First-principles data

YMn₂Pd₉ in P4/mmm, Li_Pd (site 2 of 4), 1 in 18; PBEsol+DMFT (remark: not the ground state); maximum PM-phase persistent d-shell moment: 4.055 μ_B; max. instantaneous d moment: 4.139 μ_B
Mg5CrSi6O18 in Ima2, far pair; PBEsol+DMFT; maximum PM-phase persistent d-shell moment: 3.880 μ_B; max. instantaneous d moment: 3.924 μ_B